ordered SnS1.25Se0.75, atomically thin sheet, under an in-plane biaxial strain of +4.8%
functional: PBEsol+D3
remark: doubtful
ionization energy: 6.6 eV

tetragonal Cs2TlBiBr6 (P4/mmm), P4/mmm chemical order, 33% hetero-pairs
functional: PET-OMAD-S (machine-learned potential)
energy difference ΔE with respect to the Fm-3m ordered configuration: 64.54 meV atom⁻¹